Calculated properties

We ran rev-vdW-DF2 on sphalerite ZnSe and found that its electron effective mass is 0.09 electron masses. When it is measured, the electron mass is 0.16 m_e (zone-centre band edge, estimated for 0 K).
When orthorhombic Mo3 S8 W1 (space group Pmm2) ((010)-plane biaxial strain: +1.5%, cell clamped out of plane) is calculated with r²SCAN+D3(BJ), the electron effective mass is 0.60 electron masses.
When Al4PAs3 (space group Pmm2) (-1.6% biaxial strain in the (001) plane) is calculated with PBE, the electron effective mass is 0.37 electron masses.
We ran PW91 on tetragonal Li2 Nb1 O6 Ta1 (space group P4/m) (at p = 20 GPa) and found that its electron effective mass is 0.46 electron masses.
When tetragonal Hf1 O4 Si1 (space group P4̄2₁m) is calculated with LDA, the electron effective mass is 1.30 electron masses.
When rhombohedral Bi1 K1 O2 (space group R3̄m) (at p = 7.5 GPa) is calculated with PBEsol, the electron effective mass is 0.32 electron masses.
We ran LDA on trigonal Be2 Bi1 I1 (space group P3m1) (remark: doubtful: the gap is so narrow that the bands may be inverted) and found that its electron effective mass is 0.25 electron masses.
We ran PBE on monoclinic Cd6 Mg2 S3 Se5 (space group Cm) ((001)-plane biaxial strain: +2%, cell clamped out of plane) and found that its electron effective mass is 0.11 electron masses.
When YLuO3 (space group P3m1) (-3% biaxial strain in the (0001) plane) is calculated with PBE, the electron effective mass is 0.52 electron masses.
When Sr2BrI3 (space group P3m1) is calculated with PBE+D3(BJ), the electron effective mass is 0.73 electron masses.
When monoclinic Ba2 La1 Nb1 O6 (space group C2/m) is calculated with AM05, the electron effective mass is 0.75 electron masses.
We ran PBE on SrPbHf2Se6 (space group Amm2) and found that its electron effective mass is 0.40 electron masses.